Calculations on V2Mn2Co11Ge5 (#166) with PBE yield an a-axis length of 4.062 Å and a unit-cell edge length c of 49.68 Å.
With r²SCAN, we obtain for GeC5Si2 (Cm) (+2% uniaxial strain along [100]) an a-axis length of 10.06 Å, a cell length b of 2.988 Å, a unit-cell edge length c of 5.210 Å, a density of 4.063 g/cm^3, a mean distance to the closest neighbouring atom of 1.752 Å and a shortest C nearest-neighbour distance of 1.586 Å.
With PBEsol, we obtain for HfNb2WN4 (Pmm2) (+1% biaxial strain in the (001) plane) an a-axis length of 2.986 Å, a cell length b of 5.616 Å, a unit-cell edge length c of 5.076 Å, a density of 11.79 g/cm^3, a mean distance to the closest neighbouring atom of 2.177 Å and a shortest Nb nearest-neighbour distance of 2.182 Å.
With PBEsol, we obtain for MgZn2O3 (#156) (P3m1 atomic arrangement with 33% mixed pairs) an a-axis length of 3.256 Å, a unit-cell edge length c of 15.50 Å, a density of 4.739 g/cm^3 and a mean distance to the closest neighbouring atom of 1.973 Å.
With rev-vdW-DF2, we obtain for YGe2SbTe5 (#156) (+0.75% equibiaxial strain in (0001)) an a-axis length of 4.308 Å, a unit-cell edge length c of 17.12 Å, a density of 6.000 g/cm^3, a mean distance to the closest neighbouring atom of 2.988 Å, a shortest Sb nearest-neighbour distance of 2.996 Å and a distance from Sb to its farthest first-shell neighbor of 3.273 Å.
Calculations on CsV4O8 (Cm) with PBE+U yield an a-axis length of 14.23 Å, a cell length b of 3.131 Å, a unit-cell edge length c of 10.07 Å and an angle β between the conventional lattice vectors a and c of 134.6 degrees.
With PBEsol, we obtain for MgScAlO4 (R3m) (-1.6% uniaxial strain along [11-20]) an a-axis length of 3.243 Å, a unit-cell edge length c of 24.95 Å, a density of 3.553 g/cm^3, a mean distance to the closest neighbouring atom of 1.927 Å, a shortest Mg nearest-neighbour distance of 1.944 Å and a distance from Mg to its farthest first-shell neighbor of 1.978 Å.
With PBEsol, we obtain for CrCl2 (chromous chloride) (#34) an a-axis length of 5.943 Å, a cell length b of 6.452 Å, a unit-cell edge length c of 3.365 Å, a density of 3.164 g/cm^3, a mean distance to the closest neighbouring atom of 2.337 Å and a shortest Cl nearest-neighbour distance of 2.337 Å. In experiments on CrCl2 (Pnnm), the density is 2.93 g/cm³.